Q: What does r2SCAN with spin–orbit coupling give for SrCuP [P63/mmc] (remark: The undoped crystal's own electrons and holes change the coefficient by 10 μV/K or more up to 10²⁰ per cm³ at 300 K, up to 10²⁰ at 600 K and up to 10²⁰ at 900 K, and the second set's often at heavier doping and lower temperature too. Those values hang on the overlap, and on giving electrons and holes the same relaxation time. r2SCAN can close a real gap. HSE06 gives these bands a gap of 0.35 eV)?
A: The intrinsic electrical conductivity divided by the relaxation time at 300 K is 8.4 ×10¹⁸ per Ω m s, the intrinsic electrical conductivity divided by the relaxation time at 600 K is 13 ×10¹⁸ per Ω m s and the intrinsic electrical conductivity divided by the relaxation time at 900 K is 19 ×10¹⁸ per Ω m s.

Task: estimate the r2SCAN with spin–orbit coupling result for Sc2Rh5SiB2 [P4/mbm] (remark: The undoped crystal's own electrons and holes change the coefficient by 10 μV/K or more up to 10²¹ per cm³ at 300 K, up to 10²¹ at 600 K and up to 10²¹ at 900 K, and the second set's often at heavier doping and lower temperature too. Those values, of which some even have their sign reversed, hang on the overlap, and on giving electrons and holes the same relaxation time. r2SCAN can close a real gap. HSE06 gives these bands no gap).
Answer: intrinsic a-axis conductivity per unit relaxation time (σ_a/τ) at T = 300 K 36 ×10¹⁸ per Ω m s, intrinsic a-axis conductivity per unit relaxation time (σ_a/τ) at T = 600 K 36 ×10¹⁸ per Ω m s, intrinsic a-axis conductivity per unit relaxation time (σ_a/τ) at T = 900 K 39 ×10¹⁸ per Ω m s, undoped conductivity σ along lattice vector c divided by scattering time τ at 300 K 550 ×10¹⁸ per Ω m s, undoped conductivity σ along lattice vector c divided by scattering time τ at 600 K 530 ×10¹⁸ per Ω m s and undoped conductivity σ along lattice vector c divided by scattering time τ at 900 K 510 ×10¹⁸ per Ω m s

Task: estimate the r2SCAN with spin–orbit coupling result for InSbTe2 [R3m] (remark: The undoped crystal's own electrons and holes change the coefficient by 10 μV/K or more up to 10²⁰ per cm³ at 300 K, up to 10²⁰ at 600 K and up to 10²⁰ at 900 K, and the second set's often at heavier doping and lower temperature too. Those values hang on the overlap, and on giving electrons and holes the same relaxation time. r2SCAN can close a real gap. HSE06 gives these bands no gap).
Answer: intrinsic a-axis conductivity per unit relaxation time (σ_a/τ) at T = 300 K 13 ×10¹⁸ per Ω m s, intrinsic a-axis conductivity per unit relaxation time (σ_a/τ) at T = 600 K 19 ×10¹⁸ per Ω m s, intrinsic a-axis conductivity per unit relaxation time (σ_a/τ) at T = 900 K 27 ×10¹⁸ per Ω m s, undoped conductivity σ along lattice vector c divided by scattering time τ at 300 K 17 ×10¹⁸ per Ω m s, undoped conductivity σ along lattice vector c divided by scattering time τ at 600 K 24 ×10¹⁸ per Ω m s and undoped conductivity σ along lattice vector c divided by scattering time τ at 900 K 36 ×10¹⁸ per Ω m s

Q: What does r2SCAN with spin–orbit coupling give for TaNiB2 [Pnma] (remark: The undoped crystal's own electrons and holes change the coefficient by 10 μV/K or more up to 10²¹ per cm³ at 300 K, up to 10²¹ at 600 K and up to 10²¹ at 900 K, and the second set's often at heavier doping and lower temperature too. Those values hang on the overlap, and on giving electrons and holes the same relaxation time. r2SCAN can close a real gap. HSE06 gives these bands no gap)?
A: The intrinsic a-axis conductivity per unit relaxation time (σ_a/τ) at T = 300 K is 290 ×10¹⁸ per Ω m s, the intrinsic a-axis conductivity per unit relaxation time (σ_a/τ) at T = 600 K is 290 ×10¹⁸ per Ω m s, the intrinsic a-axis conductivity per unit relaxation time (σ_a/τ) at T = 900 K is 300 ×10¹⁸ per Ω m s, the σ_b/τ (undoped, 300 K) is 170 ×10¹⁸ per Ω m s, the σ_b/τ (undoped, 600 K) is 170 ×10¹⁸ per Ω m s and the σ_b/τ (undoped, 900 K) is 180 ×10¹⁸ per Ω m s.

Q: What does HSE06 with spin–orbit coupling give for orthorhombic GeS [Pnma]?
A: The intrinsic electrical conductivity divided by the relaxation time at 900 K is 0.00043 ×10¹⁸ per Ω m s.

Q: What does r2SCAN with spin–orbit coupling give for Ag2InGaTe2Se2 [C2] (remark: The undoped crystal's own electrons and holes change the coefficient by 10 μV/K or more up to 10¹⁸ per cm³ at 600 K and up to 10¹⁹ at 900 K, and the second set's often at heavier doping and lower temperature too. Those values, of which some even have their sign reversed, hang on the gap, and on giving electrons and holes the same relaxation time. r2SCAN usually makes a gap too narrow. HSE06 gives these bands a gap of 0.99 eV)?
A: The conductivity-to-relaxation-time ratio (undoped, most conductive direction, 300 K) is 2.7e-05 ×10¹⁸ per Ω m s, the conductivity-to-relaxation-time ratio (undoped, most conductive direction, 600 K) is 0.017 ×10¹⁸ per Ω m s, the conductivity-to-relaxation-time ratio (undoped, most conductive direction, 900 K) is 0.18 ×10¹⁸ per Ω m s, the undoped electrical conductivity over relaxation time along the second principal axis at 300 K is 2.7e-05 ×10¹⁸ per Ω m s, the undoped electrical conductivity over relaxation time along the second principal axis at 600 K is 0.017 ×10¹⁸ per Ω m s and the undoped electrical conductivity over relaxation time along the second principal axis at 900 K is 0.18 ×10¹⁸ per Ω m s.

Q: What does HSE06 with spin–orbit coupling give for CaAl2Si2-type BaMg2As2?
A: The intrinsic electrical conductivity divided by the relaxation time at 900 K is 0.00065 ×10¹⁸ per Ω m s.

Task: estimate the r2SCAN with spin–orbit coupling result for laurite (ruthenium disulphide) (remark: The undoped crystal's own electrons and holes change the coefficient by 10 μV/K or more up to 10¹⁸ per cm³ at 600 K and up to 10¹⁹ at 900 K, and the second set's often at heavier doping and lower temperature too. Those values, of which some even have their sign reversed, hang on the gap, and on giving electrons and holes the same relaxation time. r2SCAN usually makes a gap too narrow. HSE06 gives these bands a gap of 1.72 eV).
Answer: intrinsic electrical conductivity divided by the relaxation time at 600 K 0.0035 ×10¹⁸ per Ω m s and intrinsic electrical conductivity divided by the relaxation time at 900 K 0.10 ×10¹⁸ per Ω m s